First-principles data

Crystal  Space group  Functional  Volume [Å^3/atom]
NaYI4  P2/m  r²SCAN  41.8
strontium gallium bromide SrGa2Br6  P42/m, No. 84  r²SCAN  41.2
GaTiSbO6  P42nm, No. 102  r²SCAN  10.7
intermetallic Zr2V2FeCo  Amm2, No. 38  r²SCAN  15.5